Q: What does transition-state theory on r2SCAN+rVV10 give for the reaction O-Si(nPr)(OMe)2* + H2O → O-Si(nPr)(OH)(OMe)* + MeOH (co-reactant's ligand exchange; following O-H* + Si(nPr)(OMe)3 → O-Si(nPr)(OMe)2* + MeOH; the grafted Si is bonded to one O of the surface) on hydroxylated α-cristobalite SiO2(101) with 4.9 single silanols per nm² (cell cross-section 1.63 nm² parallel to the surface) (remark: this method missed its lab check on barriers; a higher saddle may lie on the way)?
A: The log10 of the rate of crossing the barrier in s⁻¹ (from the gas at 1 Torr, per free site, 100 °C) is -6.3, the log10 of the rate of crossing the barrier in s⁻¹ (from the gas at 1 Torr, per free site, 200 °C) is -4.8, the log10 of the rate of crossing the barrier in s⁻¹ (from the gas at 1 Torr, per free site, 300 °C) is -3.9, the log10 of the rate of crossing the barrier in s⁻¹ (from the gas at 1 Torr, per free site, 400 °C) is -3.3, the log10 of the rate constant of crossing the barrier in s⁻¹ (from the adsorbed state, 100 °C) is -4.2 and the log10 of the rate constant of crossing the barrier in s⁻¹ (from the adsorbed state, 200 °C) is -0.9.

Q: What does transition-state theory on rev-vdW-DF2//r2SCAN+rVV10 give for the reaction SiH2Cl2(g) → SiH2Cl* + Cl* (dissociative adsorption) at the two atoms of one dimer (bare Si and bare Si) on otherwise hydrogen-terminated Si(001) 2x1 surface (cell cross-section 2.36 nm² parallel to the surface) (remark: r2SCAN+rVV10 missed its lab check on barriers)?
A: The log10 of the rate of crossing the barrier in s⁻¹ (from the gas at 1 Torr, per free site, 400 °C) is 3.0, the log10 of the rate of crossing the barrier in s⁻¹ (from the gas at 1 Torr, per free site, 600 °C) is 2.7, the log10 of the rate of crossing the barrier in s⁻¹ (from the gas at 1 Torr, per free site, 800 °C) is 2.5, the log10 of the rate of crossing the barrier in s⁻¹ (from the gas at 1 Torr, per free site, 1000 °C) is 2.4, the log10 of the rate constant of crossing the barrier in s⁻¹ (from the adsorbed state, 400 °C) is 11.3 and the log10 of the rate constant of crossing the barrier in s⁻¹ (from the adsorbed state, 600 °C) is 11.4.